- wurtzite AlN, Zr(Al)-Zr(Al) associate, spin-1/2 center with charge -1, near-Cs symmetry: PBEsol on HSE06 geometries total aluminum spin population 0.21 electrons, total nitrogen spin population 0.28 electrons, total zirconium spin population 0.52 electrons
- corundum (Al2O3), Ca(Al), spin-3/2 center with charge +2 and roughly C3 symmetry: PBEsol on HSE06 geometries (remark: the ground state is unsure) total aluminum spin population -0.01 electrons, total calcium spin population 0.04 electrons, total oxygen spin population 2.97 electrons